SiO2 (amorphous, surface OH: 4.1 nm⁻²), band of the O-H stretch of hydrogen-bonded OH bonded to Si (the lower in wavenumber of 2 such; one mode per cell) at the reacting site before the step O-H* + SiMe3(OMe) → O-SiMe2(OMe)* + CH4, 1.5 nm² cell by r2SCAN+rVV10 (remark: one small patch, and a learned potential made the glass) → average bond length for the stretching mode 0.974 Å, k∥ (Cartesian, interatomic, along the bond) 42.7 eV/Å², H···O H-bond distance 1.70 Å